r2SCAN with HSE06 band edges predicts that the point defect Li(i) in 3C-SiC in F-43m, No. 216 (under the most favourable growth conditions for the dopant, Δμ_Li = -0.17 eV relative to the elemental phase) (remark: a lower state may be missing; not checked against measurements) has an E_f(q = +1, E_F = E_VBM) of -0.25 eV and a midgap formation energy of 0.87 eV. r2SCAN with HSE06 band edges gives the point defect As(O) in cubic SrTiO3 in Pm-3m, No. 221 (dopant-favourable growth limit, (Δμ_As, Δμ_O) = (-0.14, -4.27) eV with respect to the elements) (remark: an unsure finite-size correction; not checked against measurements) an E_f(q = +5, E_F = E_VBM) of -6.94 eV. r2SCAN with HSE06 band edges + a polaron self-interaction correction gives the point defect Al(Ge) in rutile GeO2 (dopant-favourable growth limit, (Δμ_Al, Δμ_Ge) = (-6.67, -3.25) eV with respect to the elements) (remark: not checked against measurements) an E_f(q = 0, E_F = E_VBM) of 1.61 eV. r2SCAN with HSE06 band edges predicts that the point defect Be(Ga) in CuAu-ordered Ga0.5Al0.5As in P-4m2, No. 115 (atomically ordered alloy, growth limit most favourable to defect formation, beryllium and gallium chemical potentials of -0.1 and -0.6 eV, respectively, measured from the elements) (remark: not checked against measurements) has an E_f(q = -1, E_F = E_VBM) of 0.82 eV and a midgap formation energy of -0.11 eV. r2SCAN with HSE06 band edges gives P on O's site in cubic Y2O3 in Ia-3 (in the growth that favours it most, with chemical potentials relative to the elements of -0.07 eV for P and -4.01 eV for O) (remark: not checked against measurements) an E_f(q = +2, E_F = E_VBM) of -1.92 eV, an E_f(q = +1, E_F = E_VBM) of 0.01 eV, an E_f(q = 0, E_F = E_VBM) of 3.60 eV, an E_f(q = -1, E_F = E_VBM) of 6.83 eV and a midgap formation energy of 2.84 eV. r2SCAN with HSE06 band edges gives interstitial Mn in monoclinic ZrO2 in P21/c (in the growth that favours it most, with chemical potentials relative to the elements of 0 eV for Mn) (remark: a lower state may be missing; not checked against measurements) an E_f(q = +3, E_F = E_VBM) of -7.16 eV, an E_f(q = +2, E_F = E_VBM) of -4.87 eV, an E_f(q = +1, E_F = E_VBM) of -0.94 eV, an E_f(q = 0, E_F = E_VBM) of 3.51 eV, an E_f(q = -1, E_F = E_VBM) of 7.94 eV and an E_f(q = -2, E_F = E_VBM) of 13.01 eV. r2SCAN with HSE06 band edges predicts that the point defect P(Y) in YAl3N4 in Cm, No. 8 (chemically ordered alloy, μ − μ_element = 0 eV for P and 0 eV for Y) (remark: not checked against measurements) has an E_f(q = +2, E_F = E_VBM) of -3.58 eV, an E_f(q = 0, E_F = E_VBM) of 3.43 eV and a midgap formation energy of 0.13 eV. r2SCAN with HSE06 band edges gives Ba on Si's site in zinc-blende GeSi in F-43m (in the growth that favours it most, with chemical potentials relative to the elements of -1.87 eV for Ba and 0 eV for Si) (remark: not converged with the cell's size; not checked against measurements) an E_f(q = 0, E_F = E_VBM) of 4.63 eV, an E_f(q = -1, E_F = E_VBM) of 5.38 eV, an E_f(q = -2, E_F = E_VBM) of 6.39 eV and a midgap formation energy of 4.63 eV. r2SCAN with HSE06 band edges + a hydrogenic model with r2SCAN's band mass gives the point defect S(P) in zinc-blende AlP (dopant-favourable growth limit, (Δμ_S, Δμ_P) = (-2.07, -1.49) eV with respect to the elements) (remark: not checked against measurements) an E_f(q = 0, E_F = E_VBM) of 0.90 eV. r2SCAN+rVV10 with HSE06 band edges gives Sr on B's site in h-BN in P63/mmc (in the growth that favours it most, with chemical potentials relative to the elements of -1.39 eV for Sr and -1.77 eV for B) (remark: not converged with the cell's size; not checked against measurements) an E_f(q = +1, E_F = E_VBM) of 4.36 eV, an E_f(q = 0, E_F = E_VBM) of 5.91 eV, an E_f(q = -1, E_F = E_VBM) of 8.34 eV, an E_f(q = -2, E_F = E_VBM) of 14.25 eV and a midgap formation energy of 5.58 eV. HSE06 predicts that the point defect Si(O) in hexagonal La2O3 (on the 2d site with 4 La + 3 O neighbours at a mean 2.60 Å, with the pure elements as reservoirs) (remark: not checked against measurements) has an E_f(q = +4, E_F = E_VBM) of -5.98 eV, an E_f(q = 0, E_F = E_VBM) of 9.06 eV and an E_f(q = -2, E_F = E_VBM) of 16.98 eV. r2SCAN with HSE06 band edges predicts that the point defect Sb(Al) in AlN (dopant-favourable growth limit, (Δμ_Sb, Δμ_Al) = (0, -2.23) eV with respect to the elements) (remark: not checked against measurements) has an E_f(q = +1, E_F = E_VBM) of 1.89 eV, an E_f(q = 0, E_F = E_VBM) of 5.23 eV, an E_f(q = -1, E_F = E_VBM) of 10.03 eV, an E_f(q = -2, E_F = E_VBM) of 15.01 eV and an E_f(q = -3, E_F = E_VBM) of 20.73 eV. r2SCAN with HSE06 band edges predicts that the point defect Si(C) in cubic diamond (C) (dopant-favourable growth limit, (Δμ_Si, Δμ_C) = (-0.7, 0.12) eV with respect to the elements) (remark: not checked against measurements) has an E_f(q = 0, E_F = E_VBM) of 5.04 eV and a midgap formation energy of 5.04 eV. r2SCAN with HSE06 band edges + a polaron self-interaction correction gives the point defect Zn(Si) in Si2ON2 in Cmc21, No. 36 (dopant-favourable growth limit, (Δμ_Zn, Δμ_Si) = (-0.1, -1.69) eV with respect to the elements) (remark: not checked against measurements) an E_f(q = -1, E_F = E_VBM) of 6.92 eV. r2SCAN+rVV10 with HSE06 band edges gives F on Se's site in γ-InSe in R3m (on the 3a site with 3 In neighbours at a mean 2.65 Å, in the growth that favours it most, with chemical potentials relative to the elements of -3.79 eV for F and -1.31 eV for Se) (remark: not checked against measurements) an E_f(q = +1, E_F = E_VBM) of 0.53 eV, an E_f(q = 0, E_F = E_VBM) of 1.43 eV, an E_f(q = -1, E_F = E_VBM) of 2.22 eV and a midgap formation energy of 1.10 eV. r2SCAN with HSE06 band edges gives the point defect Al(i) in alpha-Si3N4 in P31c, No. 159 (under the most favourable growth conditions for the dopant, Δμ_Al = -1.03 eV relative to the elemental phase) (remark: a lower state may be missing; the guest may have taken a host atom's site; not checked against measurements) an E_f(q = +1, E_F = E_VBM) of 1.86 eV, an E_f(q = 0, E_F = E_VBM) of 5.24 eV, an E_f(q = -1, E_F = E_VBM) of 9.35 eV and a midgap formation energy of 4.92 eV. r2SCAN with HSE06 band edges gives the point defect Mn(Ga) in β-Ga2O3 (4i Wyckoff site, 6 O neighbours, mean distance 2.00 Å, most favourable growth conditions, Δμ_Mn = -2.46 eV and Δμ_Ga = -2.34 eV relative to the elemental phases) (remark: not checked against measurements) an E_f(q = +1, E_F = E_VBM) of -2.39 eV, an E_f(q = 0, E_F = E_VBM) of 0.30 eV, an E_f(q = -1, E_F = E_VBM) of 3.99 eV and a midgap formation energy of -0.29 eV. r2SCAN with HSE06 band edges gives Co on Al's site in ScAl7N8 in Cm (an ordered alloy, on the 2a site with 4 N neighbours at a mean 1.91 Å, in the growth that favours it most, with chemical potentials relative to the elements of 0 eV for Co and -2.23 eV for Al) (remark: the host itself is unstable; the chemical potentials are unsure; an unsure finite-size correction; not checked against measurements) an E_f(q = -3, E_F = E_VBM) of 15.36 eV. r2SCAN with HSE06 band edges gives the point defect C(i) in ferroelectric orthorhombic HfO2 (under the most favourable growth conditions for the dopant, Δμ_C = 0 eV relative to the elemental phase) (remark: a lower state may be missing; an unsure finite-size correction; not checked against measurements) an E_f(q = +4, E_F = E_VBM) of -5.06 eV. HSE06 gives the point defect W(i) in zircon (ZrSiO4) (atoms exchanged with reservoirs of the pure elements) (remark: a lower state may be missing; an unsure finite-size correction; a hybrid suits this metal reservoir poorly; not checked against measurements) an E_f(q = +6, E_F = E_VBM) of -10.39 eV. r2SCAN+rVV10 with HSE06 band edges predicts that the point defect Be(Mo) in molybdenite (MoS2) in P63/mmc, No. 194 (dopant-favourable growth limit, (Δμ_Be, Δμ_Mo) = (-2.47, -2.97) eV with respect to the elements) (remark: not checked against measurements) has an E_f(q = +1, E_F = E_VBM) of 4.30 eV, an E_f(q = 0, E_F = E_VBM) of 4.26 eV, an E_f(q = -1, E_F = E_VBM) of 4.70 eV, an E_f(q = -2, E_F = E_VBM) of 5.71 eV and a midgap formation energy of 3.96 eV. r2SCAN with HSE06 band edges gives the point defect Pt(Ge) in ordered Ge0.25Si0.75 in P-4m2, No. 115 (atomically ordered alloy, growth limit most favourable to defect formation, platinum and germanium chemical potentials of -1.38 and 0 eV, respectively, measured from the elements) (remark: the defect may not keep this charge in a larger cell; not checked against measurements) an E_f(q = -2, E_F = E_VBM) of 3.71 eV. HSE06 predicts that interstitial Si in InAl7N8 in Cm (an ordered alloy, with the pure elements as reservoirs) (remark: a lower state may be missing; not converged with the cell's size; not checked against measurements) has an E_f(q = +2, E_F = E_VBM) of 1.14 eV, an E_f(q = 0, E_F = E_VBM) of 7.87 eV, an E_f(q = -1, E_F = E_VBM) of 11.36 eV and an E_f(q = -2, E_F = E_VBM) of 15.55 eV. r2SCAN+rVV10 with HSE06 band edges predicts that the point defect Ru(Cd) in wurtzite CdS in P63mc, No. 186 (dopant-favourable growth limit, (Δμ_Ru, Δμ_Cd) = (0, -0.46) eV with respect to the elements) (remark: an unsure finite-size correction; not checked against measurements) has an E_f(q = +3, E_F = E_VBM) of 1.01 eV.